Computed values

| Crystal | Space group | Functional | G_H [GPa] | Hill Young's modulus E_H [GPa] | Stiffness matrix element C11 [GPa] | Stiffness matrix element C12 [GPa] | Stiffness matrix element C13 [GPa] | Stiffness matrix element C33 [GPa] |
|---|---|---|---|---|---|---|---|---|
| FeMn2Pt | P4/mmm | PET-OMat-S (machine-learned potential) | 79.43 | 190.5 | 148.9 | 37.49 | 97.06 | 301.7 |